First-principles data

| Compound | Space group | Case | Theory | Result |
|---|---|---|---|---|
| magnesium cadmium zinc telluride (Mg2Cd3ZnTe6) | Cm | - | PBEsol+D3 | calculated widest DOS gap near the Fermi level EF 1.073 eV; calculated energy gap between occupied and unoccupied states 1.073 eV |
| Sc2Rh3Sn2 intermetallic | R3m | point defect Si_{Sn} (11-fold site), 1 in 8 | r2SCAN+SOC | near-Fermi-level density of states (DOS, window half-width ≈ 0.4 eV) 0.403 states/eV per atom |
| Y3CBi | P4/mbm | (100) surface, 10.3 Å film | GGA-PBEsol | near-Fermi-level density of states (DOS, window half-width ≈ 0.2 eV) 0.858 states/eV per atom |
| mercury polonide(10-10) slab | P3121 | 5.3 Å film | GGA-PBEsol | electron affinity 4.0 eV |